First-principles data

Q: What does HSE06 on r2SCAN+rVV10 geometries give for a free-standing (111) slab of cubic (Fm-3m) ZrO2 with 4 cation layers (adsorbate-free, no symmetry breaking allowed) (remark: not checked against measurements; keeps its phase only while its symmetry is held; the k-mesh can miss a band edge)?
A: The two-surface average ionization energy (IE) is 7.88 eV, the electron affinity χ (two-surface average) is 2.67 eV and the calculated bandgap energy (counting any surface states) is 5.21 eV.

Q: What does PBE0-D3(BJ)/SMD//B3LYP-D4 give for Si-N bond scission by aqueous HF in Si(NHSiH3)2(NH2)-NHSiH3 (a model cluster for Si3N4) (3 added explicit waters, c(etchant) = 1 mol/L, along the associative path) (remark: this method missed its lab check)?
A: The product-complex free energy at 25 °C, referenced to the free reactants is -63.7 kJ mol⁻¹.